r2SCAN meta-GGA gives a neutral O vacancy in Na2CdSiO4 (I-42m) a M_tot(with vacancy) − M_tot(pristine) of 0.00 μ_B. r2SCAN meta-GGA predicts that CaLa3AlS7 (P63) (remark: no self-trapped carrier was found) has a self-trapped hole (STH) binding energy of 0.00 eV. r2SCAN meta-GGA gives Y₈Ta₈Pt₄₈C (No. 107) (without spin polarization) an atomic volume of 16.4 Å^3/atom. HSE06 hybrid DFT predicts that Ni₈CoRh₁₅O₃₂ (No. 2) has a formation energy per atom of -1.08 eV/atom. self-consistent phonons (a learned potential corrected by r²SCAN, on DFT's structure as the potential relaxed it when warm) gives Ni₇B₃ (No. 186) (temperature: 300) a minimum static SCPH frequency in the supercell at 300 K with a machine-learned potential corrected to r2SCAN of 56 cm⁻¹, a static-limit frequency of the lowest-lying mode that doubles the unit cell, from SCPH at 300 K with a machine-learned potential corrected to the r2SCAN level of 61 cm⁻¹, a static frequency of the lowest Γ-point optical phonon at 300 K from SCPH with an r2SCAN-corrected potential of 56 cm⁻¹, a lattice anharmonicity σ for thermal plus zero-point displacements at 300 K by SCPH with an r2SCAN-corrected machine-learning force field of 0.24, a V(300 K) from SCPH with an ML potential corrected to r²SCAN of 9.04 Å^3/atom and a vibrational free energy F_vib at T = 300 K (SCPH, r²SCAN-corrected ML potential) of 23.6 meV/atom. r2SCAN meta-GGA predicts that Zr₃₁CdGa₁₆ (No. 42) has a formation energy per atom of -0.51 eV/atom. r2SCAN meta-GGA gives anti-Th3P4-type La₄Bi₃ a shear elastic modulus of 27 GPa and a modulus of elasticity in tension of 69 GPa. DFT (PBEsol) gives RuNb₇Si₈O₃₂ (No. 121) a magnetic moment of 0.02 μB/atom. r2SCAN meta-GGA predicts that CaCu₆Ge₂ (No. 123) has a formation energy per atom of -0.18 eV/atom. r²SCAN+rVV10 gives Ge₄SiSe₆(111) (No. 9) a surface formation energy of 0.31 J m-2. r2SCAN meta-GGA gives Ta₂NbOs (No. 225) a K0 of 254 GPa. Measurements on K3NaSn3Se8 (tetragonal) find a density of 4.155 g/cm³ (calculated from X-ray cell). r2SCAN meta-GGA predicts that K₃NaSn₃Se₈ (No. 125) has a calculated density of 4.00 g/cm3, a formation energy ΔEcp relative to the most competing phases of -6 meV/atom and an E_coh per atom of 3.17 eV/atom.